DFT results

According to DFT-r2SCAN, a Pb-on-Si substitution (PbSi) in orthorhombic Si₂CN₄ [No. 41] (remark: this charge state isn't settled) has a closest lead–nitrogen distance, charge state +1 of 2.07 Å and a Δr(Pb) from the lattice site, q = +1 of 0.55 Å.